DFT (r2SCAN) run on Cu₂NiZr (C2) finished: theoretical density = 8.37 g/cm³, energy above the convex hull of competing phases = 51 meV atom⁻¹, atomization energy per atom = 4.76 eV/atom, Fermi-level density of states = 0.45 per eV per atom